Computed values

Formula, Symmetry, Case, Theory, Remark, Mean density of states in a window of roughly ±0.4 eV centred on E_F [states/eV per atom]
monoclinic WMoTe4, "P2_1/m, #11", "Sb_Te defect (site 1 of 4), 12.5% Sb", PBE+D3(BJ), -, 0.339
NaGa3, Fm-3m, -, PBE+D3+SOC, doubtful, 0.282